First-principles data

Calculations on SnGeO4 [Cmmm] (+3% biaxial strain in the (001) plane, other dimensions held) with rigid-ion Morse (force field) yield a min. optical phonon freq. at Γ (imag. as negative) of 151.2 cm⁻¹.

With DFT (PBE), we obtain for In₇P₆As [Imm2] (-1% uniaxial strain parallel to [001]) an elastic strain energy of 0.495 meV/atom and a σ_uniaxial (tensile > 0) of -0.556 GPa.